DFT results

When hexagonal BaLiBi in P63/mmc, #194 is calculated with HSE06, the calculated bandgap energy is 1.14 eV.